Simulation summary

[LDA] NaZn2GaO4 [I-42m]: calculated Eg (direct) = 1.714 eV